Computed values

compound & space group & system & method & remark & result & measured \\
\hline
HfNbTe₄ & P-3m1 & - & DFT (LDA) & - & density of states within about 0.4 eV of the Fermi level 0.482 states/eV per atom & - \\
ZnSe & R3m & (11-20) facet, t_film = 9.9 Å & PET-OMat-S+D3(BJ) (machine-learned potential) & - & surface energy 0.5 J/m² & ZnSe (F-43m): surface energy 0.6 J/m² ((110) face, fracture energy, fracture experiments) \\
BeSnPSb & Cc & - & DFT (r2SCAN) & - & volume 24 Å³ per atom & - \\
BaP3 & C2/m & - & TPSS & doubtful: it includes the strain energy of another functional's geometry & formation energy -0.8 eV per atom & - \\
Cu₂InGaSe₄ & I-4 & - & MS2 & - & volume 25 Å³ per atom & - \\
Ca₃Cu₄Si₂ & C2/m & (010) facet, t_film = 4.0 Å & DFT (r2SCAN) & - & density of states within about 0.2 eV of the Fermi level 0.536 states/eV per atom & - \\
TaWS₂Se₂ & Cm & two-dimensional crystal, number of layers: 2 & HSE06+D3(BJ) & - & density of states within about 0.2 eV of the Fermi level 0.318 states/eV per atom & - \\
Au₂AgCuIn & R3m & (11-20) facet, t_film = 5.9 Å & DFT (PBEsol) & - & work function 4.5 eV & - \\